Calculated properties

Q: What does DFT (LDA) give for ordered Sn0.5Si2.5N4 [Pm] (remark: doubtful: it includes the strain energy of another functional's geometry)?
A: The E_mix (ref. Si3N4 and Sn3N4, both P63/m) is 89.68 meV per atom.